{"compound": "self-trapped holes (a peroxide at charge +2) in amorphous In-Ga oxide (In:Ga = 1:5)", "system": "on atoms within a few Å of an O site at the top of the valence band, originally bonded to Ga at 1.85 Å, Ga at 1.90 Å, In at 2.23 Å", "method": "HSE06 (relaxed in HSE06)", "remark": "a learned potential made the glass; not checked against measurements, and a related check on crystals missed; one site in one model", "effective electron–electron correlation energy U [eV]": -0.58}
{"compound": "H_i in the interfacial region of Si3N4 on Si(111)", "system": "z = 0.9 Å into a-Si3N4 (z = 0 at interface 1), nearest bonded atoms 1 N at q = +1 and 1 N at q = -1", "method": "r²SCAN", "remark": "one site in one model; the H stays a proton, with its electrons on the stack's own atoms; the same calculation in HSE06 missed its lab check", "Hubbard U of the defect level, U_eff, with q = 0 as the middle charge state [eV]": -0.64}
{"compound": "C-for-Si substitution in the near-interface region of SiO2 on polar-oriented 4H-SiC", "system": "SiO2/4H-SiC interface #2 (C-face, (000-1)), 5.2 Å on the amorphous SiO2 side, bonded to 4 O", "method": "TASK", "remark": "one site in one model; not converged with the cell's size; the same calculation in HSE06 missed its lab check", "Hubbard U of the defect level, U_eff, with q = -1 as the middle charge state [eV]": -2.51}
{"compound": "interstitial H near the interface of GeO2 on Ge(110)", "system": "7.7 Å into the Ge from interface 1, bonded to 2 Ge at charge +1, bonded to 1 Ge at charge -1", "method": "r²SCAN", "remark": "one site in one model; its depth differs with its charge; the same calculation in HSE06 missed its lab check", "Hubbard U of the defect level, U_eff, with q = 0 as the middle charge state [eV]": -0.49}
{"compound": "nitrogen vacancy near the a-Al2O3/a-Si3N4 interface", "system": "interface 2, depth 4.1 Å into a-Si3N4, 2 silicon neighbors", "method": "TASK", "remark": "one site in one model; the same calculation in HSE06 missed its lab check", "Hubbard U of the defect level, U_eff, with q = 0 as the middle charge state [eV]": 0.65}
{"compound": "near-interface In_As in the HfO2/In-terminated InAs(001) system", "system": "5.0 Å into the InAs from interface 2, the lower cation-terminated (001) face of InAs against HfO2, at a site bonded to 4 In", "method": "TASK", "remark": "one site in one model; includes a wider rearrangement of the stack; its depth differs with its charge; the same calculation in HSE06 missed its lab check", "Hubbard U of the defect level, U_eff, with q = +3 as the middle charge state [eV]": -0.36}
{"compound": "O vacancy close to the GaN(1-100)/SiO2 interface", "system": "interface 1, depth 4.5 Å into a-SiO2, 2 silicon neighbors", "method": "HISS", "remark": "one site in one model; not converged with the cell's size; the same calculation in HSE06 missed its lab check", "Hubbard U of the defect level, U_eff, with q = +1 as the middle charge state [eV]": -0.94}
{"compound": "nitrogen on the oxygen site near the interface of a-HfO2 on a-InGaZn4O7", "system": "mixed Hf/Zn coordination (3 Hf, 1 Zn), 2.8 Å inside a-HfO2 from interface 2", "method": "HISS", "remark": "one site in one model; includes a wider rearrangement of the stack; not converged with the cell's size; the same calculation in HSE06 missed its lab check", "Hubbard U of the defect level, U_eff, with q = +4 as the middle charge state [eV]": 0.64, "Hubbard U of the defect level, U_eff, with q = +3 as the middle charge state [eV]": -0.99, "Hubbard U of the defect level, U_eff, with q = +2 as the middle charge state [eV]": 0.70, "Hubbard U of the defect level, U_eff, with q = +1 as the middle charge state [eV]": 0.39, "Hubbard U of the defect level, U_eff, with q = 0 as the middle charge state [eV]": -0.73}
{"compound": "O-vacancy defect close to the Al2O3-on-InP(001) interface (InP termination: In)", "system": "1.1 Å into the amorphous Al2O3 from interface 1, the upper cation-terminated (001) face of InP against Al2O3, at a site bonded to 2 Al + 1 In", "method": "TASK", "remark": "one site in one model; a lower structure may be missing; the same calculation in HSE06 missed its lab check", "Hubbard U of the defect level, U_eff, with q = +1 as the middle charge state [eV]": 0.42}
{"compound": "In on Al's site near the interface of Al2O3 on As-terminated In0.5Ga0.5As(001)", "system": "0.2 Å into the amorphous Al2O3 from interface 1, the upper As-terminated (001) face of In0.5Ga0.5As against Al2O3, at a site bonded to 1 As + 4 O", "method": "HSE", "remark": "one site in one model; includes a wider rearrangement of the stack; not converged with the cell's size; this method missed its lab check", "Hubbard U of the defect level, U_eff, with q = -1 as the middle charge state [eV]": 0.17}
{"compound": "interstitial O in amorphous In-Ga-Zn oxide (In:Ga:Zn = 1:2:1)", "system": "at a site where it rests at charge 0 as a peroxide ion, with O bonded to In at 2.11 Å, In at 2.21 Å, and O bonded to Zn at 2.03 Å, Zn at 2.21 Å, In at 2.25 Å", "method": "HSE06 (relaxed in HSE06)", "remark": "a learned potential made the glass; not checked against measurements, and a related check on crystals missed; one site in one model", "effective electron–electron correlation energy U [eV]": -1.28}
{"compound": "missing arsenic atom near the interface of In0.5Al0.5As coherently grown on In0.5Ga0.5As(001)", "system": "8.1 Å from interface 2 on the In0.5Al0.5As side, at a site with 2 Al and 2 In nearest neighbours", "method": "HSE", "remark": "one site in one model; includes a wider rearrangement of the stack; this method missed its lab check", "Hubbard U of the defect level, U_eff, with q = -1 as the middle charge state [eV]": 0.65}
{"compound": "N vacancy near the interface of Si3N4 on the polar faces of Al0.25Ga0.75N", "system": "d = 1.4 Å from interface 1 on the Al0.25Ga0.75N side, metal-polar Al0.25Ga0.75N (0001) contacting Si3N4, 4×Ga coordination", "method": "TASK", "remark": "one site in one model; the same calculation in HSE06 missed its lab check", "Hubbard U of the defect level, U_eff, with q = +2 as the middle charge state [eV]": -0.26, "Hubbard U of the defect level, U_eff, with q = +1 as the middle charge state [eV]": 2.86, "Hubbard U of the defect level, U_eff, with q = 0 as the middle charge state [eV]": 0.24}
{"compound": "C dangling bond with three C back-bonds near the SiO2-on-diamond(111) interface", "system": "0.9 Å into the diamond from interface 1", "method": "HISS", "remark": "one site in one model; the same calculation in HSE06 failed its lab check on Si and SiC", "Hubbard U of the defect level, U_eff, with q = 0 as the middle charge state [eV]": 3.65}
{"compound": "interstitial O in amorphous In-Ga-Zn-O with an In:Ga:Zn atomic ratio of 2:1:1", "system": "site hosting a peroxo group at defect charge 0, one O having Ga and In neighbors at 2.01 and 2.18 Å respectively, its partner three In at 2.20, 2.21 and 2.60 Å", "method": "HSE", "remark": "a learned potential made the glass; not checked against measurements, and a related check on crystals missed; a single hole may be bound too weakly; one site in one model; includes a lasting rearrangement of the glass", "effective electron–electron correlation energy U [eV]": -0.94}
{"compound": "N vacancy close to the GaN(0001)/Al2SiO5 interface", "system": "GaN side of interface 1, the Ga-face (0001) of GaN facing Al2SiO5, 1.5 Å in, 4 Ga neighbours", "method": "TASK", "remark": "one site in one model; the defect moves or rebonds away from this site; the same calculation in HSE06 missed its lab check", "Hubbard U of the defect level, U_eff, with q = 0 as the middle charge state [eV]": -0.59}